Q: What does DFT (r2SCAN) give for a (010) slab of orthorhombic La2Co3NiB4 (No. 21) (without spin polarization)?
A: The work function Φ is 2.12 eV.

Task: estimate the DFT (r2SCAN) result for a (110) slab of tetragonal TaNb2 (No. 139).
Answer: work function Φ 4.64 eV

Q: What does DFT (r2SCAN) give for a (010) slab of hexagonal CrS (No. 194)?
A: The work function Φ is 5.14 eV.

Task: estimate the r2SCAN+rVV10 result for a (40-1) slab of monoclinic Tc2SBr2Cl4 (No. 12).
Answer: work function Φ 6.42 eV